Computed values

Task: estimate the PBEsol result for GaAlS2 (Pnma).
Answer: electron effective mass m* 0.44 m_e

Task: estimate the PET-OMat-S (machine-learned potential) result for PdYLiSi (F-43m).
Answer: ΔE_f -0.70 eV/atom

Q: What does r2SCAN give for ZnMnIn2F6 (Fm-3m) (-2% biaxial strain in the (110) plane)?
A: The atomic volume is 14.3 A^3/atom.

Task: estimate the r2SCAN result for Cr3Si-type AlMo3.
Answer: electron-phonon mass enhancement parameter λ 0.331 and electronic mean free path ℓ at 300 K 7.103 nm

Q: What does PBEsol give for PtNi3Co2Fe2 (Fmmm)?
A: The ΔE_f is -0.08 eV/atom.

Task: estimate the HSE06 result for SnWHf (I4/mmm) (remark: without LO-TO splitting).
Answer: highest phonon wavenumber at q = 0 (without LO–TO splitting) 212 1/cm

Q: What does PBEsol give for Au2Cu2Mo (P-3m1) (on the lattice of MoPd2Au2)?
A: The lowest optical phonon frequency at Γ (imaginary shown as negative) is 22.94 1/cm.

Task: estimate the r²SCAN+D3(BJ) result for GeBiSe3 (R-3).
Answer: ΔE_f -0.38 eV/atom

Task: estimate the r2SCAN result for ZnMg2O3 (Immm) (+1.6% uniaxial strain along [001]).
Answer: distance from Mg to its farthest first-shell neighbor 2.123 angstrom and mean lateral strain ε_lat -0.352 %

Task: estimate the HSE06 result for Ba2Sb2O5 (P21/c).
Answer: density ρ 6.063 g/cm3, average nearest-neighbor distance 2.109 angstrom, lattice parameter a 7.221 angstrom, unit cell dimension b 7.553 angstrom, lattice constant c 6.025 angstrom and β angle of the conventional unit cell 94.35 degrees

Q: What does PBE0 give for ZnMgNaBO3Br2 (R3)?
A: The bulk modulus K is 34 GPa.

Task: estimate the HSE06 result for ordered Cs0.5K0.5Br0.5I0.5 (R3m).
Answer: theoretical electronic band gap 4.83 eV